Computed values

[DFT (PBE)] β-silicon nitride: relative total energy (P31c phase taken as zero) = -0.24 meV atom⁻¹